DFT results

We ran transition-state theory on rev-vdW-DF2//r²SCAN+rVV10 on bis(ethylbenzene)molybdenum adsorbed on a full inhibitor layer of acetic acid (bound by AcOH → C2H3O* + O* + ½ H2; 3.9 per nm²) on clean Mo(110) surface (cell footprint 1.54 nm²) (remark: not checked against measurements; its electronic state is in doubt; with estimated vibrations) and found that its Arrhenius E_des for intact molecular desorption at 250 °C is 0.99 eV, its base-10 logarithm of the rate constant for desorption of the intact molecule in s⁻¹ at 150 °C is 6.7, its base-10 logarithm of the rate constant for desorption of the intact molecule in s⁻¹ at 250 °C is 9.0 and its base-10 logarithm of the rate constant for desorption of the intact molecule in s⁻¹ at 350 °C is 10.5.
We ran harmonic transition-state theory on RPBE//rev-vdW-DF2 on the elementary step Al(C2H5)3* + CuCl* → Al(C2H5)3Cl* + Cu* on Al-terminated θ-CuAl2(001) (remark: further bonds break past the saddle) and found that its base-10 logarithm of the per-site forward rate constant in s⁻¹ at 200 °C and unit coverages is 5.3, its base-10 logarithm of the per-site forward rate constant in s⁻¹ at 300 °C and unit coverages is 6.5 and its base-10 logarithm of the per-site forward rate constant in s⁻¹ at 400 °C and unit coverages is 7.2.
We ran r²SCAN+rVV10 on isolated Rh atom on free-standing monolayer h-BN with a 55-77 Stone-Wales defect (at its energetically most favourable site) (remark: the atom heals the defect) and found that its vertical displacement from the sheet midplane, upward positive is -1.97 Å, its QTAIM charge of Rh is 0.12 e, its local magnetic moment on the Rh atom from Hirshfeld partitioning is 0.94 Bohr magnetons, its total spin magnetic moment is 1 Bohr magnetons, its minimum Rh–N distance is 2.12 Å and its minimum Rh–B distance is 2.28 Å.
We ran rev-vdW-DF2 on NH2 adsorbed on Ir(111) already carrying 7.8 F adatoms per square nanometre (1.03 nm² of surface per periodic cell) and found that its d(N_ads–Ir_surf), shortest is 2.07 Å and its N-H bond length of the adsorbed species is 1.04 Å.
When the aqueous cleavage of the Ga-O bond of Ga(OH)2(H2O)-OGa(OH)2(H2O) (a cluster model of Ga2O3) by oxalic acid (3 further explicit waters, etchant at 1 mol/L, a path on which the metal first binds the new group) is calculated with ωB97M-V/C-PCM//B3LYP-D4 (remark: this method missed its lab check; the change with temperature is unreliable; the metal has fewer neighbors than in many solids, so may react far more easily than its film; the metal may hold too few waters; ωB97M-V's barriers on metals are below measured ones; forms with a further bridge, which can be much lower, were left out), the log₁₀(k_TST/s⁻¹) per bond (80 °C, [etchant] = 1 M) is 3.3.
When CH2CCCCH2* on mixed Ru/Si-terminated RuSi(110) (CsCl structure) is calculated with detailed balance with unit sticking on optB88-vdW//rev-vdW-DF2 (remark: the same calculation in rev-vdW-DF2 missed its lab check on binding energies), the base-10 logarithm of the desorption rate constant in s⁻¹ at 200 °C is -4.4, the base-10 logarithm of the desorption rate constant in s⁻¹ at 300 °C is -0.3 and the base-10 logarithm of the desorption rate constant in s⁻¹ at 400 °C is 2.6.
When the reaction N-H* + MoO2Cl2 → N-MoO2Cl* + HCl (first ligand exchange) on GaN(10-10), with one NH2 on each top Ga and one H on each top N (0.99 nm² cell) is calculated with RPBE//r²SCAN+rVV10 (remark: not checked against measurements), the pre-reaction adsorption energy, negative when bound is -0.21 eV, the reaction energy from separated reactants to separated products is 0.62 eV, the reaction energy at the most stable site found, from separated reactants to separated products is 0.42 eV, the reaction energy from separated reactants to adsorbed products, before desorption is -0.31 eV and the desorption energy of the gaseous product is 0.93 eV.
When a free-standing (-111) film of 5 cation layers cut from monoclinic (P21/c) ZrO2 (bare) is calculated with r²SCAN+rVV10 (remark: not checked against measurements), the ⟨M–O⟩ bond length of 2-coordinated surface O atoms is 1.98 Å, the average Bader charge of 2-fold coordinated surface O is -1.21 e, the ⟨M–O⟩ bond length of 3-coordinated surface O atoms is 2.15 Å, the average Bader charge of 3-fold coordinated surface O is -1.34 e, the ⟨M–O⟩ bond length of 4-coordinated surface O atoms is 2.20 Å and the average Bader charge of 4-fold coordinated surface O is -1.37 e.
We ran rev-vdW-DF2//r²SCAN+rVV10 on the reaction O-H* + MoO2Cl2 → O-MoO2Cl* + HCl at a full inhibitor layer of 1,3-diisopropylimidazol-2-ylidene (bound by IiPr + H* → C9H17N2*; 0.7 per nm²) on amorphous SiO2 with 4.1 OH per 100 Å² of surface (cell footprint 1.45 nm²) (remark: not checked against measurements; one patch of a glass that a learned potential made; the slab has a lower form) and found that its reaction energy from the separated reactants to the separated products is -0.66 eV.
When an O atom (bonded to 4 In at 2.09 to 2.46 Å) in In2O3 (amorphous) (quenched, defect-free, sample ID 2) is calculated with r²SCAN with semicore states (remark: such values missed their lab check; a learned potential made the glass), the electric quadrupole coupling constant C_Q of the O-17 nucleus is -3.09 MHz.
We ran r²SCAN on Ni on Ge's site in diamond-cubic Ge (Fd-3m) (net spin 1 μB at charge -1 and 2 μB at charge -2) (remark: the spin is unsure; such energies were too low in their lab check) and found that its vertical optical ionization energy, electron to the conduction band, initial charge state -2 is 0.12 eV, its photon energy of vertical emission on hole capture at charge -2, if radiative is 0.32 eV and its E_abs for hole photoemission to the valence band from q = -1 (vertical) is 0.40 eV.
We ran HSE06 + Boltzmann transport with a constant mean free path on IrO2 (P42/mnm) (r2SCAN structure) (remark: the same calculation in r2SCAN missed its lab check) and found that its ordinary RH at 295 K (H ∥ a, low-field limit, negative if electron-like) is 1.66 ×10⁻¹⁰ m³/C, its ordinary Hall resistivity per unit field ρH/B at 295 K for weak B along c (negative for electron-like conduction) is -0.699 ×10⁻¹⁰ m³/C and its ordinary RH at 295 K (low-field limit, directional average, negative if electron-like) is 0.875 ×10⁻¹⁰ m³/C.
When the reaction [C7H5O2]* + MoO2Cl2 → Cl* + [C7H5O2]MoO2Cl at a full inhibitor layer of benzoic acid (bound by PhCOOH + NH2* → C7H5O2* + NH3; 4.3 per nm²) on amorphous Si3N4, surface groups: 4.3 NH2/nm² + 4.3 NH/nm² (cell footprint 1.16 nm²) is calculated with rev-vdW-DF2//r²SCAN+rVV10 (remark: not checked against measurements; a higher saddle may lie on the way; its edge-sharing tetrahedra may be unusually reactive; one patch of a glass that a learned potential made; the slab has a lower form), the transition-state energy referenced to the reactants at infinite separation is 2.32 eV and the activation barrier relative to the adsorbed state is 2.65 eV.
When the reaction H2O* → OH* + H* on Ni/Si-terminated NiSi(111) is calculated with harmonic transition-state theory on RPBE//rev-vdW-DF2, the log10 kf(200 °C) in s⁻¹ is 10.2, the log10 kf(300 °C) in s⁻¹ is 10.5, the log10 kf(400 °C) in s⁻¹ is 10.8, the log10 of the reverse rate constant in s⁻¹ at 300 °C, per site at unit coverages is -2.6 and the base-10 logarithm of the reactive sticking coefficient at 300 °C is -3.7.
When a 4-layer stack of InSe in AbbA CaaC AbbA BccB stacking (registry given bottom first, anions in caps) is calculated with r²SCAN+rVV10, the interlayer spacing between layers 1 and 2 from the bottom (nearest atomic planes) is 3.128 Å, the interlayer spacing between layers 2 and 3 from the bottom (nearest atomic planes) is 3.121 Å and the interlayer spacing between layers 3 and 4 from the bottom (nearest atomic planes) is 3.126 Å.
We ran r²SCAN on an O atom (bonded to 2 Ga and 1 Zn; 2.71 Å from the defect) at an O vacancy holding two H (charge 0; as two H on metals; the missing O was bonded to 1 Ga and 3 Zn; nearest metals Ga at 1.8 Å, Zn at 2.0 Å, Zn at 2.2 Å, Zn at 2.2 Å and Ga at 3.0 Å) in amorphous In-Ga-Zn oxide (In:Ga:Zn = 1:3:2) (remark: not checked against measurements; a learned potential made the glass; with the core hole its sign may differ) and found that its O 1s XPS binding energy shift (initial-state approximation) referenced to the mean of all O sites in the defect-free film is 0.38 eV and its initial-state O 1s core-level binding energy shift relative to the same atom in the defect-free structure is 0.29 eV.